Simulation summary

- clean TiN(100), reaction Cu(dmap)2 → C10H23CuN2O2* + H* (by C-H scission, with the H going to the surface's N; Cu(dmap)2 = bis(1-dimethylamino-2-propoxo)copper), 1.78 nm² supercell: RPBE//r2SCAN+rVV10 (remark: r2SCAN+rVV10 missed its lab check on barriers; the adsorbed molecule has a nearly broken bond) activation barrier relative to the adsorbed state 1.59 eV
- Ru(chd)(CO)2*-decorated amorphous HfO2 (6.7 OH per nm²), made by Ru(chd)(CO)3 → Ru(chd)(CO)2* + CO, reaction Ru(chd)(CO)2* + H2 → RuH(CO)2(chd·H)* (and then RuC8H10O2 leaves to the gas), 1.19 nm² supercell: ωB97M-V//r2SCAN+rVV10 (remark: not checked against measurements; a higher saddle may lie on the way; a lower path may exist; one patch of a glass that a learned potential made) activation barrier relative to the adsorbed state 0.88 eV, transition-state energy relative to the separated reactants 0.76 eV